Calculated properties

| formula | space group | theory | remark | E_f [eV atom⁻¹] |
|---|---|---|---|---|
| orthorhombic ordered YIn0.5Al0.5 | #38 | DFT (LDA) | doubtful: it includes the strain energy of another functional's geometry | -0.47 |
| cubic MgZr3N | #221 | SevenNet-0 (machine-learned potential) | - | -0.79 |
| tetragonal AgNi2Ga | #123 | PET-OMat-S (machine-learned potential) | - | -0.09 |
| monoclinic Ca3SnPb2Te6 | #12 | PET-OMat-S (machine-learned potential) | - | -1.01 |
| Zn2In | Cmcm | DFT (PBEsol) | - | 0.12 |
| monoclinic Mg2Cd2Hg2Te3S3 | #5 | DFT (r2SCAN) | - | -0.73 |
| tetragonal HfZrMo2Si2 | #107 | DFT (PBEsol) | - | -0.66 |
| monoclinic TlCdInI2Br4 | #5 | hybrid DFT (HSE06) | - | -0.93 |